Simulation summary

Q: What does r2SCAN give for Zr2Ta2C3Si (space group Imm2)?
A: The length of lattice vector a is 4.758 Å, the cell parameter along the b axis is 4.782 Å, the cell parameter along the c axis is 9.482 Å, the mass per unit volume is 9.368 g/cc and the mean NN distance is 2.264 Å.